Computed values

DD-r²SCANH with spin-orbit coupling predicts that magnesium indium selenide (MgIn2Se4) [R-3m] has a DD-r²SCANH direct–fundamental gap difference Eg,dir − Eg of 0.00 eV. r²SCAN gives the (301) surface of MnPt8 [I4/mmm] an electron work function of 5.5 eV.